1. K3Ce3ThSe8 (space group R-3m): r²SCAN+rVV10 EFG tensor eigenvalue V_zz for K -1.01 ×10²¹ V/m², η of the EFG at K 0.21, magnitude of the K quadrupole coupling constant 1.47 MHz, highest pure quadrupole resonance frequency of potassium 0.741 MHz, EFG tensor eigenvalue V_zz for Th 12.1 ×10²¹ V/m², η of the EFG at Th 0.00
2. SrAgAu4 (space group F-43m, #216): r2SCAN EFG tensor eigenvalue V_zz for Sr 0.00 ×10²¹ V/m², EFG tensor eigenvalue V_zz for Ag 0.00 ×10²¹ V/m²
3. TiVO4 (space group Cm, #8): r²SCAN+U EFG tensor eigenvalue V_zz for Ti -3.10 ×10²¹ V/m², η of the EFG at Ti 0.73, magnitude of the Ti quadrupole coupling constant 18.5 MHz, highest pure quadrupole resonance frequency of titanium 3.75 MHz, EFG tensor eigenvalue V_zz for V 6.24 ×10²¹ V/m², η of the EFG at V 0.14
4. C10H10CdCl2N2S2 (space group Fdd2, #43): r²SCAN+rVV10 EFG tensor eigenvalue V_zz for S 19.7 ×10²¹ V/m², η of the EFG at S 0.53, magnitude of the S quadrupole coupling constant 33.0 MHz, highest pure quadrupole resonance frequency of sulfur 17.3 MHz, EFG tensor eigenvalue V_zz for Cl 9.34 ×10²¹ V/m², η of the EFG at Cl 0.38
5. K2PbPaS4 (space group P2/m, #10): r²SCAN+rVV10 EFG tensor eigenvalue V_zz for Pb 5.89 ×10²¹ V/m², η of the EFG at Pb 0.08
6. SrLaAgSe2S (space group Cmcm, #63): r²SCAN+rVV10 EFG tensor eigenvalue V_zz for La 2.37 ×10²¹ V/m², η of the EFG at La 0.11, magnitude of the La quadrupole coupling constant 11.8 MHz, highest pure quadrupole resonance frequency of lanthanum 2.53 MHz, EFG tensor eigenvalue V_zz for Se 12.3 ×10²¹ V/m², η of the EFG at Se 0.10
7. C17H11NO (space group P-1): r²SCAN+rVV10 EFG tensor eigenvalue V_zz for O 13.9 ×10²¹ V/m², η of the EFG at O 0.11, magnitude of the O quadrupole coupling constant 8.63 MHz, highest pure quadrupole resonance frequency of oxygen 2.58 MHz, EFG tensor eigenvalue V_zz for N -7.82 ×10²¹ V/m², η of the EFG at N 0.23
8. ZrTaC2 (space group P4/mmm, #123): r2SCAN EFG tensor eigenvalue V_zz for Zr 1.04 ×10²¹ V/m², η of the EFG at Zr 0.00, magnitude of the Zr quadrupole coupling constant 4.42 MHz, highest pure quadrupole resonance frequency of zirconium 1.33 MHz, EFG tensor eigenvalue V_zz for Ta -7.61 ×10²¹ V/m², η of the EFG at Ta 0.00
9. CaMoNiP2 (space group I-4m2): r2SCAN EFG tensor eigenvalue V_zz for P -3.60 ×10²¹ V/m², η of the EFG at P 0.88
10. BaOsO5 (space group Imm2, #44): r2SCAN EFG tensor eigenvalue V_zz for Ba 13.4 ×10²¹ V/m², η of the EFG at Ba 0.51, magnitude of the Ba quadrupole coupling constant 76.7 MHz, highest pure quadrupole resonance frequency of barium 40.0 MHz
11. TiV2Pd8 (space group C2/m, #12): r2SCAN EFG tensor eigenvalue V_zz for Ti 1.18 ×10²¹ V/m², η of the EFG at Ti 0.89, magnitude of the Ti quadrupole coupling constant 7.03 MHz, highest pure quadrupole resonance frequency of titanium 1.38 MHz, EFG tensor eigenvalue V_zz for V 0.93 ×10²¹ V/m², η of the EFG at V 0.74
12. Ag6AtCl5 (space group C2/m, #12): r2SCAN EFG tensor eigenvalue V_zz for At -2.79 ×10²¹ V/m², η of the EFG at At 0.31